Computed values

Task: estimate the r2SCAN result for Ba2CuZn3Ga4 (P-4m2).
Answer: magnitude of the Cu quadrupole coupling constant 8.02 MHz and highest Cu NQR frequency 4.01 MHz

Q: What does r2SCAN+U give for RbCuPdF5 (Imma)?
A: The magnitude of the Cu quadrupole coupling constant is 158 MHz and the highest Cu NQR frequency is 79.2 MHz.